Calculated properties

When NaLuO2 (R-3m) is calculated with HSE06, the calculated bandgap energy is 5.6 eV.

When Rb2GeS3 (C2/m) is calculated with HSE06, the calculated bandgap energy is 3.4 eV.

When BrCl3F4 (P-1) is calculated with HSE06, the calculated bandgap energy is 0.0 eV.

When SiBr4 (P21/c) is calculated with HSE06, the calculated bandgap energy is 5.3 eV.

We ran r2SCAN+rVV10 on CsCrP2OS6 (C2) and found that its calculated bandgap energy is 0.6 eV.

We ran r2SCAN+U on AgNpO2(SeO3) (P21/c) and found that its calculated bandgap energy is 2.6 eV.

When Ba4CaZr5O15 (I-42m) is calculated with HSE06, the calculated bandgap energy is 4.9 eV.

We ran HSE06 on VF5 (P21) and found that its calculated bandgap energy is 4.9 eV.

We ran r2SCAN on ScHf3N (Pmn21) and found that its calculated bandgap energy is 0.0 eV.

When Nd3CuSnS7 (P63) is calculated with HSE06 (remark: 4f levels left out), the calculated bandgap energy is 2.8 eV.

We ran r2SCAN on SrCu2Zn2 (I4/mmm) and found that its calculated bandgap energy is 0.0 eV.

When Ti5Rh (Cmmm) is calculated with r2SCAN, the calculated bandgap energy is 0.0 eV.

We ran r2SCAN on NbNi6Sb (Pmm2) and found that its calculated bandgap energy is 0.0 eV.

We ran r2SCAN on Zr2Ir3Al9 (Cmcm) and found that its calculated bandgap energy is 0.0 eV.

We ran HSE06 on Sr2GeO4 (Pnma) and found that its calculated bandgap energy is 5.5 eV.

We ran r2SCAN on Ni4CuAl2 (P21/m) and found that its calculated bandgap energy is 0.0 eV.